Crystal & System & Method & Remark & (+2/+1) charge transition level above the VBM of In0.5Ga0.5As [eV] \\
\hline
In on P's site near the interface of pseudomorphic In0.5Ga0.5As on InP(001) & 8.1 Å into the InP from interface 1, at a site bonded to 4 In & HISS & one site in one model; one charge is only metastable; not converged with the cell's size; the same calculation in HSE06 missed its lab check & -0.23 \\
As on Al's site near the interface of Al2O3 on cation-terminated In0.5Ga0.5As(001) & 5.8 Å into the amorphous Al2O3 from interface 1, the upper cation-terminated (001) face of In0.5Ga0.5As against Al2O3, at a site bonded to 5 O & TASK & one site in one model; one charge is only metastable; the same calculation in HSE06 missed its lab check & 1.07 \\